DFT results

Within AM05, a neutral Au vacancy in Ba2AgAuSb2 (space group P-6m2) (24-atom cell) is found to have a density of states within about 0.4 eV of the Fermi energy of 0.212 states/eV per atom.
FeMg6O8 (space group Fm-3m) was studied in DFT (LDA), where its density of states within about 0.4 eV of the Fermi energy equals 0.268 states/eV per atom, its spin polarization ratio near the Fermi energy equals -99.92 % and its maximum local spin moment equals 1.735 Bohr magnetons.